Computed values

Formula, Space group, Case, Theory, Remark, Result
monoclinic In3Cd2ZnNb, "C2/m, monoclinic", -, SOGGA, -, N(E) within ~0.2 eV of EF 0.269 states/eV per atom
cubic Al2Y6O, "Fm-3m, cubic", -, TM, -, N(E) within ~0.2 eV of EF 0.821 states/eV per atom
Sc3Sb2Te, P-3m1, -, OFR2, -, N(E) within ~0.2 eV of EF 0.378 states/eV per atom
Y2Ir2Co, Immm, -, PBEsol+SOC, -, N(E) within ~0.2 eV of EF 1.040 states/eV per atom; maximum site-projected spin moment 1.140 Bohr magnetons; largest single-atom μ_orb (magnitude) 0.114 Bohr magnetons
Bi2Au2Sn, P3m1, -, PBEsol+D3, -, N(E) within ~0.2 eV of EF 0.575 states/eV per atom
tetragonal Mn2Pd5Sb, "I4/mmm, tetragonal", -, HSE06, not the ground state, N(E) within ~0.2 eV of EF 0.275 states/eV per atom; spin polarisation in the vicinity of the Fermi level 12.10 %; maximum site-projected spin moment 4.351 Bohr magnetons
Sn2ZnN, P63/mmc, -, MS0, doubtful, N(E) within ~0.2 eV of EF 0.368 states/eV per atom
orthorhombic Mo3SiC, "Cmcm, orthorhombic", -, PBEsol, -, N(E) within ~0.2 eV of EF 0.685 states/eV per atom
orthorhombic Cu3Pd2Co2, "Imm2, orthorhombic", "uniaxial strain ∥ [100]: +2%, transverse dimensions constant", HSEsol, -, N(E) within ~0.2 eV of EF 0.297 states/eV per atom; spin polarisation in the vicinity of the Fermi level -32.61 %; maximum site-projected spin moment 2.413 Bohr magnetons
Cd6LaSc, P4/mmm, -, r2SCAN, -, N(E) within ~0.2 eV of EF 0.374 states/eV per atom
cubic Ni4TiMg, "F-43m, cubic", -, r2SCAN, -, N(E) within ~0.2 eV of EF 0.680 states/eV per atom; G_VRH 81.93 GPa; Hill-averaged Young's modulus 212.2 GPa; elastic constant C11 253.4 GPa; elastic constant C12 131.9 GPa; elastic constant C44 100.1 GPa
tetragonal Ga4AgNi, "P4/mmm, tetragonal", -, WC, -, N(E) within ~0.2 eV of EF 0.362 states/eV per atom